crystal; space group; theory; remark; result
BaFe2GeSe6; No. 90; r2SCAN+rVV10; -; "largest atomic magnetic moment 3.47 μ_B; saturation magnetic polarisation Js 0.00 T; lowest energy among non-FM spin configurations, referenced to FM -442 meV per magnetic atom"
NaLiCuOF2; No. 1; r2SCAN; -; "largest atomic magnetic moment 0.62 μ_B; saturation magnetic polarisation Js 0.00 T; lowest energy among non-FM spin configurations, referenced to FM -45 meV per magnetic atom"
Li2V3O5; P41; r2SCAN+U; -; "largest atomic magnetic moment 1.87 μ_B; saturation magnetic polarisation Js 0.00 T; lowest energy among non-FM spin configurations, referenced to FM -113 meV per magnetic atom"
Ga2NbO5; No. 11; r2SCAN; the magnetic order is undecided; "largest atomic magnetic moment 0.45 μ_B; saturation magnetic polarisation Js 0.12 T; magnitude of the spin polarisation P at the Fermi energy 80 %"
Ti4O3N2; No. 123; r2SCAN; -; "largest atomic magnetic moment 0.26 μ_B; saturation magnetic polarisation Js 0.00 T; magnitude of the spin polarisation P at the Fermi energy 0.00 %; lowest energy among non-FM spin configurations, referenced to FM -36 meV per magnetic atom"
GdFe5Al4; Pmmm; r2SCAN; -; "largest atomic magnetic moment 7.29 μ_B; saturation magnetic polarisation Js 0.35 T; magnitude of the spin polarisation P at the Fermi energy 42 %; lowest energy among non-FM spin configurations, referenced to FM -33 meV per magnetic atom"
LaFe2SiC; No. 63; r2SCAN; -; "largest atomic magnetic moment 2.19 μ_B; saturation magnetic polarisation Js 0.00 T; magnitude of the spin polarisation P at the Fermi energy 0.00 %; lowest energy among non-FM spin configurations, referenced to FM -153 meV per magnetic atom"
MnFe2Sb3; P63/mcm; r2SCAN; -; "largest atomic magnetic moment 3.49 μ_B; saturation magnetic polarisation Js 0.34 T; magnitude of the spin polarisation P at the Fermi energy 9 %; lowest energy among non-FM spin configurations, referenced to FM -69 meV per magnetic atom"
Ba2ZrMoO6; P4/mmm; r2SCAN+U; -; "largest atomic magnetic moment 1.12 μ_B; saturation magnetic polarisation Js 0.00 T; lowest energy among non-FM spin configurations, referenced to FM -25 meV per magnetic atom"
Ta3V; No. 25; r2SCAN; the magnetic order is undecided; "largest atomic magnetic moment 0.61 μ_B; saturation magnetic polarisation Js 0.01 T; magnitude of the spin polarisation P at the Fermi energy 6 %; lowest energy among non-FM spin configurations, referenced to FM 0.0 meV per magnetic atom"
Sc3ZrN; No. 194; r2SCAN; the magnetic order is undecided; "largest atomic magnetic moment 0.45 μ_B; saturation magnetic polarisation Js 0.20 T; magnitude of the spin polarisation P at the Fermi energy 6 %; lowest energy among non-FM spin configurations, referenced to FM 1 meV per magnetic atom"
Al2VO4; No. 74; HSE06; -; "largest atomic magnetic moment 2.10 μ_B; saturation magnetic polarisation Js 0.00 T; lowest energy among non-FM spin configurations, referenced to FM -285 meV per magnetic atom"
Fe6GaGe; No. 225; r2SCAN; -; "largest atomic magnetic moment 2.65 μ_B; saturation magnetic polarisation Js 1.79 T; magnitude of the spin polarisation P at the Fermi energy 8 %; lowest energy among non-FM spin configurations, referenced to FM 158 meV per magnetic atom"
FeSbO4; No. 14; r2SCAN+U; -; "largest atomic magnetic moment 4.03 μ_B; saturation magnetic polarisation Js 0.00 T; lowest energy among non-FM spin configurations, referenced to FM -80 meV per magnetic atom"
Nb2VO5; No. 14; r2SCAN+U; -; "largest atomic magnetic moment 1.86 μ_B; saturation magnetic polarisation Js 0.00 T; lowest energy among non-FM spin configurations, referenced to FM -80 meV per magnetic atom"
LiMnTe2; No. 156; r2SCAN; the magnetic order is undecided; "largest atomic magnetic moment 4.20 μ_B; saturation magnetic polarisation Js 0.39 T; magnitude of the spin polarisation P at the Fermi energy 48 %; lowest energy among non-FM spin configurations, referenced to FM 1 meV per magnetic atom"
Y3Al3V2O12; No. 230; r2SCAN+U; the magnetic order is undecided; "largest atomic magnetic moment 1.56 μ_B; saturation magnetic polarisation Js 0.21 T; lowest energy among non-FM spin configurations, referenced to FM 0.0 meV per magnetic atom"
Pb3Os2O8; No. 3; r2SCAN; -; "largest atomic magnetic moment 1.05 μ_B; saturation magnetic polarisation Js 0.00 T"
CaMn3GaGe; No. 187; r2SCAN; -; "largest atomic magnetic moment 3.62 μ_B; saturation magnetic polarisation Js 0.00 T; magnitude of the spin polarisation P at the Fermi energy 0.00 %; lowest energy among non-FM spin configurations, referenced to FM -110 meV per magnetic atom"
Zr3Mo2Co2Si2; No. 62; r2SCAN; the magnetic order is undecided; "largest atomic magnetic moment 0.74 μ_B; saturation magnetic polarisation Js 0.00 T; magnitude of the spin polarisation P at the Fermi energy 0.00 %; lowest energy among non-FM spin configurations, referenced to FM -3 meV per magnetic atom"
Ag3ZnO2; No. 164; r2SCAN; the magnetic order is undecided; "largest atomic magnetic moment 0.09 μ_B; saturation magnetic polarisation Js 0.03 T; magnitude of the spin polarisation P at the Fermi energy 58 %"
Fe2MoO6; Cmc21; r2SCAN+U; -; "largest atomic magnetic moment 3.67 μ_B; saturation magnetic polarisation Js 0.00 T; lowest energy among non-FM spin configurations, referenced to FM -178 meV per magnetic atom"
CrRuAl3; P4mm; r2SCAN; -; "largest atomic magnetic moment 3.17 μ_B; saturation magnetic polarisation Js 0.17 T; magnitude of the spin polarisation P at the Fermi energy 37 %; lowest energy among non-FM spin configurations, referenced to FM -92.6 meV per magnetic atom"
CaCoCrVSe6; No. 5; r2SCAN; the magnetic order is undecided; "largest atomic magnetic moment 2.81 μ_B; saturation magnetic polarisation Js 0.20 T; lowest energy among non-FM spin configurations, referenced to FM 1 meV per magnetic atom"
FeInHf2O6; No. 29; r2SCAN+U; -; "largest atomic magnetic moment 3.29 μ_B; saturation magnetic polarisation Js 0.00 T; lowest energy among non-FM spin configurations, referenced to FM -73 meV per magnetic atom"
BaYGe2; No. 123; r2SCAN; the magnetic order is undecided; "largest atomic magnetic moment 0.17 μ_B; saturation magnetic polarisation Js 0.00 T; magnitude of the spin polarisation P at the Fermi energy 0.00 %; lowest energy among non-FM spin configurations, referenced to FM -2 meV per magnetic atom"
InMoO3; No. 161; r2SCAN+U; the magnetic order is undecided; "largest atomic magnetic moment 1.82 μ_B; saturation magnetic polarisation Js 0.56 T; lowest energy among non-FM spin configurations, referenced to FM 0.0 meV per magnetic atom"
K4FeTe3; No. 11; HSE06; -; "largest atomic magnetic moment 3.49 μ_B; saturation magnetic polarisation Js 0.00 T; lowest energy among non-FM spin configurations, referenced to FM -2 meV per magnetic atom"
BiCuNi2O6; No. 65; r2SCAN+U+rVV10; -; "largest atomic magnetic moment 1.64 μ_B; saturation magnetic polarisation Js 0.00 T; lowest energy among non-FM spin configurations, referenced to FM -28 meV per magnetic atom"
Ta2WO7; No. 12; r2SCAN+rVV10; the magnetic order is undecided; "largest atomic magnetic moment 0.54 μ_B; saturation magnetic polarisation Js 0.05 T; magnitude of the spin polarisation P at the Fermi energy 30 %; lowest energy among non-FM spin configurations, referenced to FM -6 meV per magnetic atom"
SrCaCrTiO6; No. 7; r2SCAN+U; -; "largest atomic magnetic moment 1.65 μ_B; saturation magnetic polarisation Js 0.00 T; lowest energy among non-FM spin configurations, referenced to FM -9 meV per magnetic atom"
BaFe2TiO6; No. 160; r2SCAN+U; -; "largest atomic magnetic moment 3.92 μ_B; saturation magnetic polarisation Js 0.12 T; lowest energy among non-FM spin configurations, referenced to FM -147 meV per magnetic atom"